With r2SCAN, we obtain for Li3Mn2NpSe6 (C2/m) a mean Bader charge on lithium atoms of 0.90 e, a mean Bader charge on manganese atoms of 1.21 e, a mean Bader charge on neptunium atoms of 1.89 e and a mean Bader charge on selenium atoms of -1.17 e.

With r2SCAN, we obtain for GaNiTi (P-6m2) a mean Bader charge on titanium atoms of 1.33 e, a mean Bader charge on nickel atoms of -0.82 e and a mean Bader charge on gallium atoms of -0.51 e.